Calculations on Si–H oxidation in Si(GeH3)2(OH)–H (SiGe model cluster) by HO2⁻(aq) (explicit solvation by 3 extra waters, 1 molar etchant, oxidation in more than one elementary step) with r2SCAN-D4/SMD//B3LYP-D4 (remark: this method missed its lab check; the change with temperature is unreliable) yield a lg(k/s⁻¹) per bond from Eyring theory at 80 °C and c(etchant) = 1 mol/L of 7.1.

Calculations on the wet-etch step in which HF2⁻(aq) breaks the Si-Si bond of SiH2(OH)-Si(SiH3)(GeH3)2 (cluster model of SiGe) (3 extra explicit H2O, [etchant] = 1 M, associative pathway) with ωB97M-V/C-PCM//B3LYP-D4 (remark: this method missed its lab check; the change with temperature is unreliable) yield a lg(k/s⁻¹) per bond from Eyring theory at 80 °C and c(etchant) = 1 mol/L of 3.0.

Calculations on the aqueous cleavage of the Si-N bond of Si(OH)3-NHBH2 (a cluster model of SiBN) by water (3 further explicit waters, in pure water, associative path) with ωB97M-V/C-PCM//B3LYP-D4 (remark: this method missed its lab check; the change with temperature is unreliable; ωB97M-V's Si-N barriers are far below those from measured etch rates) yield a log10 of the per-bond transition state theory rate in s⁻¹ at 80 °C in pure H2O of -6.1 and a log10 of the per-bond transition state theory rate in s⁻¹ at 160 °C in pure H2O of -4.3.

Calculations on the aqueous cleavage of the Sb-O bond of Sb(OH)2-OSb(OH)2 (a cluster model of the native oxide of a III-V compound of Sb) by HCl (with 3 extra water molecules treated explicitly, 1 mol L⁻¹ preassembled etchant, via an associative pathway) with LC-ωPBE-D3(BJ)/SMD//B3LYP-D4 (remark: this method missed its lab check; the change with temperature is unreliable) yield a log₁₀(k_TST/s⁻¹) per bond (80 °C, [preassociated etchant] = 1 M) of 8.9.

With LC-ωPBE-D3(BJ)/SMD//B3LYP-D4, we obtain for the Si-Si bond-breaking attack of H2F3⁻(aq) on the Si(SiH3)2(OH)-SiH3 cluster model of silicon (3 extra explicit H2O, [etchant] = 1 M, associative pathway) (remark: this method missed its lab check; the change with temperature is unreliable) a lg(k/s⁻¹) per bond from Eyring theory at 80 °C and c(etchant) = 1 mol/L of -3.3.

Calculations on NH3-mediated Si–O bond hydrolysis in Si(OSiH3)(OH)2–OSiH3 (SiO2 cluster model) in water (3 extra explicit H2O, [etchant] = 1 M, associative pathway) with ωB97M-V/C-PCM//B3LYP-D4 (remark: this method missed its lab check; the change with temperature is unreliable) yield a lg(k/s⁻¹) per bond from Eyring theory at 80 °C and c(etchant) = 1 mol/L of 0.6.

With PBE0-D3(BJ)/SMD//B3LYP-D4, we obtain for aqueous-phase scission of the germanium–silicon bond in Ge(SiH3)2(OH)-SiH3 (a molecular model for SiGe) by the HF2⁻ ion (with 3 extra water molecules treated explicitly, 1 mol L⁻¹ etchant, direct pathway involving no adduct) (remark: this method missed its lab check; the change with temperature is unreliable; a structure keeps a stray imaginary mode; ωB97M-V's barriers for Ge and SiGe are far above those from measured etch rates) a lg(k/s⁻¹) per bond from Eyring theory at 80 °C and c(etchant) = 1 mol/L of -11.3.

With PBE0-D3(BJ)/SMD//B3LYP-D4, we obtain for the aqueous-phase scission of the Si-O linkage by HF in the Si(CH3)2F-OSiH3 cluster representing a low-κ SiCOH dielectric (3 extra explicit H2O, [etchant] = 1 M, associative pathway) (remark: this method missed its lab check; the change with temperature is unreliable) a lg(k/s⁻¹) per bond from Eyring theory at 80 °C and c(etchant) = 1 mol/L of 0.9.

Calculations on the aqueous cleavage of the Si-O bond of Si(CH2SiH3)(OH)2-OSiH3 (a cluster model of a low-k film or a silane's monolayer) by OH⁻ (3 extra explicit H2O, [etchant] = 1 M, associative pathway) with PBE0-D3(BJ)/SMD//B3LYP-D4 (remark: this method missed its lab check; the change with temperature is unreliable) yield a lg(k/s⁻¹) per bond from Eyring theory at 80 °C and c(etchant) = 1 mol/L of 2.2.

Calculations on the aqueous-phase scission of the Si-C linkage by HF in the SiF3-CH3 cluster representing a low-κ SiCOH dielectric (1 further explicit water, etchant at 1 mol/L, associative path) with r2SCAN-D4/SMD//B3LYP-D4 (remark: this method missed its lab check; the change with temperature is unreliable) yield a lg(k/s⁻¹) per bond from Eyring theory at 80 °C and c(etchant) = 1 mol/L of -7.2.

With ωB97M-V/C-PCM//B3LYP-D4, we obtain for the Si–N bond-breaking reaction between HF2⁻ and a cluster mimicking silicon nitride (Si(NH2)F2-N(SiH3)2) under aqueous conditions (3 extra explicit H2O, [etchant] = 1 M, associative pathway) (remark: this method missed its lab check; the change with temperature is unreliable; probably overstates the barrier, as another protonated group would leave first; ωB97M-V's Si-N barriers are far below those from measured etch rates) a lg(k/s⁻¹) per bond from Eyring theory at 80 °C and c(etchant) = 1 mol/L of 2.8.

With LC-ωPBE-D3(BJ)/SMD//B3LYP-D4, we obtain for the aqueous cleavage of the Si-O bond of SiF3-OSO2OH (a cluster model of SiO2 in sulfuric acid) by OH⁻ (3 extra explicit H2O, [etchant] = 1 M, associative pathway) (remark: this method missed its lab check; the change with temperature is unreliable) a lg(k/s⁻¹) per bond from Eyring theory at 80 °C and c(etchant) = 1 mol/L of 9.2.

Calculations on Si–H bond oxidation by peracetic acid (PAA) in water for the Si(GeH3)2(SiH3)-H cluster model of SiGe (3 additional explicit water molecules, 1 M etchant, single-step oxidation) with PBE0-D3(BJ)/SMD//B3LYP-D4 (remark: this method missed its lab check; the change with temperature is unreliable; B3LYP-D4 and ωB97M-V disagree, so the saddle may be misplaced) yield a lg(k/s⁻¹) per bond from Eyring theory at 80 °C and c(etchant) = 1 mol/L of -4.6.

Calculations on the reaction in which aqueous acid, as H3O⁺, hydrolyzes the Zr–N bond of a Zr(OH)3-NHZr(OH)3 cluster mimicking an oxidized zirconium nitride surface (hydrolysis in 1 M etchant with 3 extra explicit solvent waters) with PBE0-D3(BJ)/SMD//B3LYP-D4 (remark: this method missed its lab check; the change with temperature is unreliable; rough, as its top isn't a saddle; the metal has fewer neighbors than in many solids, so may react far more easily than its film; the metal may hold too few waters; ωB97M-V's barriers on metals are below measured ones; forms with a further bridge, which can be much lower, were left out) yield a lg(k/s⁻¹) per bond from Eyring theory at 80 °C and c(etchant) = 1 mol/L of 5.9 and a lg(k/s⁻¹) per bond from Eyring theory at 160 °C and c(etchant) = 1 mol/L of 7.3.

Calculations on Ge-H bond cleavage in Ge(SiH3)F2-H (SiGe cluster model) by aqueous HF2⁻ (3 extra explicit H2O, [etchant] = 1 M, associative pathway) with ωB97M-V/C-PCM//B3LYP-D4 (remark: this method missed its lab check; the change with temperature is unreliable; ωB97M-V's barriers for Ge and SiGe are far above those from measured etch rates) yield a lg(k/s⁻¹) per bond from Eyring theory at 80 °C and c(etchant) = 1 mol/L of -3.8.

With r2SCAN-D4/SMD//B3LYP-D4, we obtain for aqueous Si-O scission with the HF/H3O⁺ pair as the etchant (SiF3-OSi(OH)3 cluster for SiO2) (with 3 extra water molecules treated explicitly, 1 mol L⁻¹ preassembled etchant, via an associative pathway) (remark: this method missed its lab check; the change with temperature is unreliable) a log₁₀(k_TST/s⁻¹) per bond (80 °C, [preassociated etchant] = 1 M) of 5.3.

Calculations on aq. H2O2 oxidation of GeH2(OH)-TeGeH3 (Ge-Te bond, GeTe cluster model) (explicit solvation by 3 extra waters, 1 molar etchant, oxidation in more than one elementary step) with ωB97M-V/C-PCM//B3LYP-D4 (remark: this method missed its lab check; the change with temperature is unreliable; B3LYP-D4 and ωB97M-V disagree, so the saddle may be misplaced; probably too high, as this functional overestimates saddles with a long O-O bond) yield a lg(k/s⁻¹) per bond from Eyring theory at 80 °C and c(etchant) = 1 mol/L of -7.2.

Calculations on aqueous-phase scission of the gallium–arsenic bond in Ga(OH)2(H2O)-AsH2 (a molecular model for GaAs) by the OH⁻ ion (1 further explicit water, etchant at 1 mol/L, hydrolysis) with r2SCAN-D4/SMD//B3LYP-D4 (remark: this method missed its lab check; the change with temperature is unreliable; the metal has fewer neighbors than in many solids, so may react far more easily than its film; the metal may hold too few waters; with so few waters the separated reactants lie too high, so the etchant seems too reactive; ωB97M-V's barriers on metals are below measured ones) yield a lg(k/s⁻¹) per bond from Eyring theory at 80 °C and c(etchant) = 1 mol/L of -0.6.

Calculations on cleavage of the Si–C bond in Si(CH3)2(OH)-CH3, a molecular model of low-k organosilicate glass, by the F⁻ ion in water (with 3 extra water molecules treated explicitly, 1 mol L⁻¹ etchant, direct pathway involving no adduct) with PBE0-D3(BJ)/SMD//B3LYP-D4 (remark: this method missed its lab check; the change with temperature is unreliable) yield a lg(k/s⁻¹) per bond from Eyring theory at 80 °C and c(etchant) = 1 mol/L of -14.2.

With PBE0-D3(BJ)/SMD//B3LYP-D4, we obtain for the wet-etch reaction in which liquid water breaks the Ge-Ge bond of germanium modeled as a GeH(GeH3)2-GeH3 cluster (direct mechanism in pure water, no adduct, 3 extra explicit H2O) (remark: this method missed its lab check; the change with temperature is unreliable; rough, as its top isn't a saddle; ωB97M-V's barriers for Ge and SiGe are far above those from measured etch rates) a log10 of the per-bond transition state theory rate in s⁻¹ at 80 °C in pure H2O of -14.8 and a log10 of the per-bond transition state theory rate in s⁻¹ at 160 °C in pure H2O of -11.0.

With PBE0-D3(BJ)/SMD//B3LYP-D4, we obtain for aqueous-phase Si–H hydrolysis by H2O in the SiH(SiH3)2-H cluster model of Si (direct mechanism in pure water, no adduct, 2 extra explicit H2O) (remark: this method missed its lab check; the change with temperature is unreliable) a log10 of the per-bond transition state theory rate in s⁻¹ at 80 °C in pure H2O of -7.9 and a log10 of the per-bond transition state theory rate in s⁻¹ at 160 °C in pure H2O of -5.7.

Calculations on Si–N bond rupture upon H3PO4 attack on the silicon nitride model compound Si(NHSiH3)F2-NHSiH3 in aqueous media (3 extra explicit H2O, [etchant] = 1 M, associative pathway) with ωB97M-V/C-PCM//B3LYP-D4 (remark: this method missed its lab check; the change with temperature is unreliable; ωB97M-V's Si-N barriers are far below those from measured etch rates) yield a lg(k/s⁻¹) per bond from Eyring theory at 80 °C and c(etchant) = 1 mol/L of 4.4 and a lg(k/s⁻¹) per bond from Eyring theory at 160 °C and c(etchant) = 1 mol/L of 3.9.

Calculations on the aqueous oxidation of the Si-H bond of SiH2(GeH3)-H (a cluster model of SiGe) by HO2⁻ (3 further explicit waters, etchant at 1 mol/L, multistep oxidation) with DLPNO-CCSD(T)/CBS//B3LYP-D4 plus ωB97M-V/SMD solvation (remark: this method missed its lab check; the change with temperature is unreliable) yield a lg(k/s⁻¹) per bond from Eyring theory at 80 °C and c(etchant) = 1 mol/L of 1.3.

Calculations on silicon–carbon bond cleavage by HF under aqueous conditions for SiC or SiCO modeled as the cluster Si(OH)3-CH2SiH3 (extra explicit H2O: 2, etchant: 1 mol/L, mechanism: dissociative) with ωB97M-V/C-PCM//B3LYP-D4 (remark: this method missed its lab check; the change with temperature is unreliable) yield a lg(k/s⁻¹) per bond from Eyring theory at 80 °C and c(etchant) = 1 mol/L of -12.9.